Simulation summary

H_i in the interface region of Al2O3 on As-terminated GaAs(001) (3.5 Å into the amorphous Al2O3 from interface 2, the lower As-terminated (001) face of GaAs against Al2O3, bonded to 1 O at charge +1, bonded to 1 Al at charge -1) was studied in DFT-HSE06 (remark: one site in one model; one charge is only metastable; this method missed its lab check), where its (+1/-1) charge transition level above the VBM of GaAs equals -0.23 eV, its E_C − E_t (+1/-1, GaAs) equals 1.48 eV, its thermodynamic charge-state transition energy (+1/-1) measured from the valence band top of amorphous Al2O3 equals 3.47 eV and its trap depth below the conduction band of amorphous Al2O3, +1/-1 transition equals 1.97 eV.
Within HISS, As-vacancy defect near the interface between HfO2 and GaAs(110) (interface 1 (HfO2 on the upper (110) face of GaAs), 3.1 Å into GaAs, bonded to 4 Ga) (remark: one site in one model; a metastable level in HSE06; the defect moves or rebonds away from this site; the same calculation in HSE06 missed its lab check) is found to have a (+1/0) charge transition level above the VBM of GaAs of 1.01 eV, a (0/-1) charge transition level above the VBM of GaAs of 0.70 eV and a (-1/-2) charge transition level above the VBM of GaAs of 1.62 eV.